monoclinic V5C2 (space group #15) by r²SCAN -> electronic density of states at the Fermi level N(EF) 0.39 per eV per atom
orthorhombic Pt2Ti3Si3 (space group #63) by r²SCAN -> electronic density of states at the Fermi level N(EF) 0.56 per eV per atom
NaSrPt6B2 (space group P6/mmm) by r²SCAN -> electronic density of states at the Fermi level N(EF) 0.27 per eV per atom
hexagonal Al4Zr5 (space group #193) by r²SCAN -> electronic density of states at the Fermi level N(EF) 0.68 per eV per atom
BaCa2Ag2 (space group Cmc21) by r²SCAN -> electronic density of states at the Fermi level N(EF) 0.75 per eV per atom
tetragonal Ni4ZrMg3 (space group #123) by r²SCAN -> electronic density of states at the Fermi level N(EF) 0.44 per eV per atom
orthorhombic Nb4SiTe4 (space group #55) by r²SCAN+rVV10 -> electronic density of states at the Fermi level N(EF) 0.13 per eV per atom
CoPTe (space group Pmn21) by r²SCAN -> electronic density of states at the Fermi level N(EF) 0.099 per eV per atom
tetragonal InCuIr2B (space group #123) by r²SCAN -> electronic density of states at the Fermi level N(EF) 0.18 per eV per atom
monoclinic FeN2Se2 (space group #12) by r²SCAN+rVV10 -> electronic density of states at the Fermi level N(EF) 0.16 per eV per atom
tetragonal Au3La2Sr (space group #123) by r²SCAN -> electronic density of states at the Fermi level N(EF) 0.73 per eV per atom
monoclinic Au4Cu2La3 (space group #12) by r²SCAN -> electronic density of states at the Fermi level N(EF) 0.66 per eV per atom
orthorhombic CuTlTeSe3 (space group #63) by r²SCAN+rVV10 -> electronic density of states at the Fermi level N(EF) 0.32 per eV per atom
orthorhombic AlRu3Nb2 (space group #65) by r²SCAN -> electronic density of states at the Fermi level N(EF) 0.51 per eV per atom
tetragonal Ru4Ta3Mg (space group #139) by r²SCAN -> electronic density of states at the Fermi level N(EF) 0.43 per eV per atom
monoclinic Zr2NpNa3S6 (space group #12) by r²SCAN -> electronic density of states at the Fermi level N(EF) 0.35 per eV per atom